Calculated properties

Within DFT-r2SCAN, Lu3Pd2Al4 (P-62m) is found to have an average volume per atom of 19.3 Å^3/atom.
Within r2SCAN with spin-orbit coupling in second variation, LiFeO2 (Pmmn) is found to have a magnetic anisotropy energy density K calculated with the r²SCAN functional of 0.02 MJ/m³, a magnetocrystalline anisotropy energy per magnetic atom (r2SCAN) of 0.005 meV and an orbital magnetic moment of the most magnetic atom (r2SCAN) of 0.014 Bohr magnetons.
Within DFT-r2SCAN, Ca2 Pt2 Si1 Sn1 (P21, #4) is found to have a calculated bandgap energy of 0.00 eV.
PbSn3Te4 (Pm-3m) was studied in r2SCAN+rVV10, where its density equals 6.88 g cm⁻³, its energy relative to competing phases equals 5 meV atom⁻¹ and its cohesive energy Ec equals 3.27 eV per atom.
P2 Si1 (Cmm2, #35) was studied in r2SCAN+rVV10, where its density equals 2.75 g cm⁻³, its cohesive energy Ec equals 4.01 eV per atom and its density of states at the Fermi level equals 0.191 per eV per atom.
Hg3CdSb4 (Pc) was studied in DFT-r2SCAN, where its net spin moment equals 0.00 μB/atom.
Co2 Cr7 In2 S16 (R3m, #160) was studied in DFT-HSE06, where its net spin moment equals 0.89 μB/atom.
B8 Ca1 Y1 (Cmmm, #65) was studied in DFT-PBE, where its density equals 3.48 g cm⁻³, its energy relative to competing phases equals 2 meV atom⁻¹, its cohesive energy Ec equals 6.10 eV per atom and its density of states at the Fermi level equals 0.14 per eV per atom.